Calculations on hexagonal LiFe6P4 [P-6m2] with DFT (r2SCAN) yield an E_form of -0.39 eV/atom. Calculations on orthorhombic CoO [Pbca] with r2SCAN+U yield an E_form of -1.19 eV/atom. In experiments on CoO (cubic, Fm-3m), the formation enthalpy is -239.3 kJ/mol (298 K). Calculations on CaBi2Se4 [R-3m] with rev-vdW-DF2 yield an E_form of -0.86 eV/atom. Calculations on O1-CoO2 with r2SCAN+U yield an E_form of -0.83 eV/atom. Calculations on rhombohedral Ir5Zn6 [R-3m] with DFT (r2SCAN) yield an E_form of -0.20 eV/atom. With DFT (PBE), we obtain for orthorhombic Cu(AsF6)F [Imma] an E_form of -1.88 eV/atom. With DFT (PBE), we obtain for BaP2N4 [Imm2] an E_form of -0.79 eV/atom. Calculations on ZnAlPSe [Pmn21] with DFT (r2SCAN) yield an E_form of -0.72 eV/atom. With DFT (r2SCAN), we obtain for orthorhombic AlVO4 [Pnnm] an E_form of -2.82 eV/atom. Calculations on triclinic Ge2H3I3 [P1] with rev-vdW-DF2 yield an E_form of -0.09 eV/atom. With DFT (r2SCAN), we obtain for orthorhombic Ti3AlN [Cmcm] an E_form of -1.09 eV/atom. With DFT (PBE), we obtain for CsZn2AlTe4 [P2] an E_form of -0.60 eV/atom. Calculations on orthorhombic K2Pb2Ge2O9 [Cmcm] with DFT (r2SCAN) yield an E_form of -1.51 eV/atom. With r2SCAN+rVV10, we obtain for orthorhombic Ca3AlSb3 [Pnma] an E_form of -0.99 eV/atom. Calculations on monoclinic SrCo2AlO6 [C2/m] with DFT (r2SCAN) yield an E_form of -2.19 eV/atom. With r2SCAN+U+rVV10, we obtain for tetragonal Cs6Fe2Cl5F7 [P4/mmm] an E_form of -2.52 eV/atom.